With DFT-PBEsol, we obtain for La2PbS4 [#122] (under biaxial strain of -1.6% in the (110) plane) a CBM effective mass of 0.47 m_0.

With DFT-PBEsol, we obtain for MgO5Zr2 [#63] (under biaxial strain of -0.75% in the (001) plane) a CBM effective mass of 1.38 m_0.

Calculations on ordered Ba0.5Ca0.5TiO3 [#38] with DFT-PBEsol yield a CBM effective mass of 0.68 m_0.

With PBEsol+U, we obtain for ordered Hf0.25Zr0.25Ti0.5O2 [#82] a CBM effective mass of 3.57 m_0.

Calculations on Cs3MgCl5 [I4/mcm] with DFT-PBEsol yield a CBM effective mass of 0.39 m_0.

With DFT-PBEsol, we obtain for ordered Ga0.8In0.2N [#71] a CBM effective mass of 0.26 m_0.

With DFT (r2SCAN), we obtain for glaserite-type K1.5Na0.5CrO4 (uniaxially strained by +1% along [0001]) a CBM effective mass of 5.25 m_0.

With DFT-PBE, we obtain for AlGaS3 [#148] a CBM effective mass of 0.13 m_0.

With GLLB-SC, we obtain for ordered Ga0.75Al0.25N [#6] (at a pressure of 20 GPa) a CBM effective mass of 0.27 m_0.

Calculations on Li4OS [#215] with DFT-PBE yield a CBM effective mass of 0.44 m_0.

With SCAN, we obtain for Bi2InGaO6 [P-6m2] (at 6 GPa) a CBM effective mass of 0.38 m_0.

Calculations on Ba2O6PbZr [#123] (uniaxially strained by -3% along [001]) with GLLB-SC yield a CBM effective mass of 0.28 m_0.

With GFN1-xTB (tight binding), we obtain for GeN4Si2 [#6] ([010]–[100] shear strain: +4.5%) a CBM effective mass of 0.87 m_0.

With DFT-PBEsol, we obtain for Zn2HfSiO6 [R3] a CBM effective mass of 0.36 m_0.

With TPSS, we obtain for ScInAl2O6 [P-3m1] (at 6 GPa) a CBM effective mass of 0.44 m_0.

Calculations on N4PbSi2 [#122] with DFT-PBE yield a CBM effective mass of 0.26 m_0.